r2SCAN ΔSCF on r2SCAN+rVV10 geometries predicts that a surface Co atom (bonded to 9 Co, and to Si and Cl of the adsorbate; 0.2 Å above the adsorbate-free surface's top heavy atom; one of 3 alike) beside reacted Si2Cl6 (split into Cl3Si2 (on Co) and 3 × Cl (on Co)) on clean Co(0001) surface (surface concentration Γ = 1.19 nm⁻²) (remark: its lab check passed, but had no case like this; its calibration, in a metal, may not carry over; other products may be lower; about the mean of a spin-split line) has a Co 2p3/2 BE (vs. EF, one-point calibration to experiment) of 778.25 eV.